First-principles data

Ba4 Bi2 S1 [Pbam] was studied in r2SCAN+rVV10, where its density ρ equals 5.42 g/cm^3, its signed distance to the hull of all other phases (positive above) equals 102 meV per atom and its cohesive energy Ec equals 3.88 eV per atom. Within r2SCAN, B12 Li5 Si2 [P2₁/m] is found to have a density ρ of 1.83 g/cm^3, a signed distance to the hull of all other phases (positive above) of 44 meV per atom, a cohesive energy Ec of 5.03 eV per atom and a total DOS at the Fermi energy of 0.06 per eV per atom. Si3C2S2 [P-4m2] was studied in r2SCAN+D4, where its density ρ equals 2.82 g/cm^3. Hf1 O8 S2 [P3̄m1] was studied in optB86b-vdW, where its density ρ equals 4.27 g/cm^3 and its signed distance to the hull of all other phases (positive above) equals 10 meV per atom. Sn1 Ta3 [Pm3̄n] was studied in PBEsol, where its density ρ equals 15.10 g/cm^3, its signed distance to the hull of all other phases (positive above) equals 2 meV per atom and its total DOS at the Fermi energy equals 1.36 per eV per atom. I2 Zr1 [P6₃/mmc] was studied in r2SCAN+rVV10, where its density ρ equals 6.15 g/cm^3, its signed distance to the hull of all other phases (positive above) equals 27 meV per atom and its cohesive energy Ec equals 3.98 eV per atom. Within r2SCAN+rVV10, Ca2 O9 Sr6 Y1 [R3̄] is found to have a density ρ of 4.92 g/cm^3, a signed distance to the hull of all other phases (positive above) of 46 meV per atom, a cohesive energy Ec of 5.65 eV per atom and a total DOS at the Fermi energy of 0.14 per eV per atom. Li1 N4 Ti1 V1 Zn1 [Pc] was studied in r2SCAN, where its density ρ equals 4.10 g/cm^3, its signed distance to the hull of all other phases (positive above) equals 46 meV per atom and its cohesive energy Ec equals 4.98 eV per atom. In experiments on LaAlO3 (rhombohedral perovskite, R-3c), the density is 6.51 g/cm³. Within r2SCAN, LaAlO3 [I4/mcm] is found to have a density ρ of 6.52 g/cm^3, a signed distance to the hull of all other phases (positive above) of -69 meV per atom and a cohesive energy Ec of 6.83 eV per atom. Within r2SCAN, N12 Ru24 Sc15 W8 [P3̄] is found to have a density ρ of 9.95 g/cm^3, a signed distance to the hull of all other phases (positive above) of 76 meV per atom, a cohesive energy Ec of 6.55 eV per atom and a total DOS at the Fermi energy of 0.55 per eV per atom. Within r2SCAN, B1 Cu1 S2 [I4̄2d] is found to have a density ρ of 4.08 g/cm^3 and a signed distance to the hull of all other phases (positive above) of -15 meV per atom. Li2 Pd1 Si1 [P4₂/mmc] was studied in r2SCAN, where its density ρ equals 4.78 g/cm^3, its signed distance to the hull of all other phases (positive above) equals 25 meV per atom, its cohesive energy Ec equals 3.50 eV per atom and its total DOS at the Fermi energy equals 0.16 per eV per atom. Within r2SCAN+rVV10, Na4CdP2 [R-3m] is found to have a density ρ of 2.44 g/cm^3, a signed distance to the hull of all other phases (positive above) of 19 meV per atom and a cohesive energy Ec of 2.29 eV per atom. Within r2SCAN, Ti2V2C3 [Cmmm] is found to have a density ρ of 5.18 g/cm^3, a signed distance to the hull of all other phases (positive above) of 30 meV per atom, a cohesive energy Ec of 6.71 eV per atom and a total DOS at the Fermi energy of 0.37 per eV per atom. Within r2SCAN, Ag1 S2 Y1 [P3m1] is found to have a density ρ of 4.63 g/cm^3, a signed distance to the hull of all other phases (positive above) of 9 meV per atom and a cohesive energy Ec of 4.78 eV per atom. Within r2SCAN, NdLuSc2O6 [Ibca] is found to have a density ρ of 6.12 g/cm^3 and a signed distance to the hull of all other phases (positive above) of 91 meV per atom. Within r2SCAN, C2 Li2 Sc1 Y1 [R3m] is found to have a density ρ of 3.42 g/cm^3 and a cohesive energy Ec of 4.71 eV per atom. Within r2SCAN, S9 Tm7 [R3̄] is found to have a density ρ of 6.80 g/cm^3, a signed distance to the hull of all other phases (positive above) of 28 meV per atom and a total DOS at the Fermi energy of 0.25 per eV per atom. Within r2SCAN+rVV10, Ge1 Te2 Zn1 [P3m1] is found to have a density ρ of 5.82 g/cm^3, a signed distance to the hull of all other phases (positive above) of 65 meV per atom and a cohesive energy Ec of 2.92 eV per atom. Within r2SCAN, La4 O13 Ra1 Si3 [P6₃] is found to have a density ρ of 5.79 g/cm^3, a signed distance to the hull of all other phases (positive above) of -12 meV per atom and a cohesive energy Ec of 6.76 eV per atom. When Y2WO6 (P21/m) is measured, the density is 6630 kg/m³, or 6.63 g/cm³. monoclinic Y₂WO₆ was studied in r2SCAN, where its density ρ equals 6.79 g/cm^3, its signed distance to the hull of all other phases (positive above) equals -52 meV per atom and its cohesive energy Ec equals 7.02 eV per atom. Al2 Hf1 Mn2 N4 O1 [R3̄m] was studied in r2SCAN, where its density ρ equals 6.15 g/cm^3, its signed distance to the hull of all other phases (positive above) equals 244 meV per atom and its cohesive energy Ec equals 5.60 eV per atom. Cr1 S3 Si1 [R3̄] was studied in r2SCAN+rVV10, where its density ρ equals 3.11 g/cm^3, its signed distance to the hull of all other phases (positive above) equals 24 meV per atom and its cohesive energy Ec equals 4.39 eV per atom. Fe7 O8 [R3m] was studied in r2SCAN, where its density ρ equals 5.74 g/cm^3, its signed distance to the hull of all other phases (positive above) equals 166 meV per atom, its cohesive energy Ec equals 5.06 eV per atom and its total DOS at the Fermi energy equals 0.52 per eV per atom.